First-principles data

Compound, Symmetry, Method, Bulk modulus B_0 [GPa]
Hf5O12Rb4, P-3, r2SCAN+rVV10, 92
Sr3TeSe2, Immm, r2SCAN+rVV10, 43